DFT results

According to ωB97M-V//ωB97X-D3(BJ), gaseous TiFCl⁻ (doublet, anion of: chlorofluorotitanium) (remark: a ground state's spin is unsure) has an electronic energy of the quartet relative to the doublet of 0.29 eV.

According to r²SCAN+rVV10, an unsupported (011) nanosheet comprising 8 cationic layers of orthorhombic Pca21-HfO2 (polar axis c, with 1 × (NH2⁻ added on the positive face and H⁺ added on the negative face) per 37 Å² cell) (remark: not checked against measurements) has a mean cation Bader charge in cation layer 7 (counted from the polarization's positive face) of 2.67 e and a mean cation Bader charge in cation layer 8 (counted from the polarization's positive face) of 2.61 e.

According to r²SCAN+rVV10, wurtzite GaN alloyed with B at 8.33% of the cation sites ((0001) film at -2% biaxial strain, one quasi-random Ga44B4N48 cell, single domain) (remark: not checked against measurements) has an elastic constant C11 of 424 GPa, an elastic constant C12 of 173 GPa, an elastic constant C13 of 111 GPa, an elastic constant C33 of 451 GPa and an elastic constant C44 of 101 GPa.

According to HSE06 hybrid DFT, an O-O dimer formed by self-trapped holes (peroxide, defect charge +2) in an amorphous oxide with cation ratio In:Ga:Zn = 3:1:1 (on atoms within a few Å of an O site at the top of the valence band, originally bonded to Zn at 1.98 Å, Ga at 2.01 Å, In at 2.14 Å, In at 2.27 Å, Fermi level at the conduction band minimum, against the perfect film) (remark: a learned potential made the glass; not checked against measurements, and a related check on crystals missed; one site in one model) has a formation energy (charge +2) of 2.53 eV.

At the harmonic transition-state theory on rev-vdW-DF2 level, the reaction Al(N(CH3)2)3Cl* → Al(N(CH3)2)2Cl* + N(CH3)2* on Al-terminated RuAl(100) (remark: this method missed its lab check on barriers) shows a log10 of the forward rate constant in s⁻¹ (200 °C) of 6.7, a log10 of the forward rate constant in s⁻¹ (300 °C) of 7.8, a log10 of the forward rate constant in s⁻¹ (400 °C) of 8.5 and a log10 of the backward rate constant in s⁻¹ (300 °C, per site at unit coverages) of 6.0.

According to r2SCAN meta-GGA, an In atom (bonded to 4 O and 1 H; to 4 O without the defect; 2.28 Å from the defect) at interstitial H (charge -1; as H on metal; nearest metals Ga at 1.6 Å, In at 2.3 Å, Zn at 2.7 Å, Ga at 3.0 Å and Ga at 3.0 Å) in amorphous InGaZnO4 of low density (4.75 g/cm³) (remark: such values missed their lab check, which had only other elements; a learned potential made the glass; usually not the lowest form at this charge; includes a lasting rearrangement of the glass) has a quadrupole coupling C_Q of ¹¹⁵In of 258 MHz and a field-gradient asymmetry η of 0.39.

At the detailed balance with unit sticking on r²SCAN+rVV10//rev-vdW-DF2 level, TaBr3 adsorbed on Al-terminated Al3Ta(110) (remark: the same calculation in rev-vdW-DF2 missed its lab check on binding energies) shows a log10 of the desorption rate constant in s⁻¹ (200 °C) of -24.0, a log10 of the desorption rate constant in s⁻¹ (300 °C) of -16.6 and a log10 of the desorption rate constant in s⁻¹ (400 °C) of -11.5.

According to harmonic transition-state theory on rev-vdW-DF2, SiO_ads → O_ads + Si_ads on tetragonal-phase WSi2(112), Si-terminated (remark: this method missed its lab check on barriers) has a log10 of the forward rate constant in s⁻¹ (200 °C) of 8.5, a log10 of the forward rate constant in s⁻¹ (300 °C) of 9.2, a log10 of the forward rate constant in s⁻¹ (400 °C) of 9.7 and a log10 of the reaction probability per collision from the gas (300 °C) of 0.0.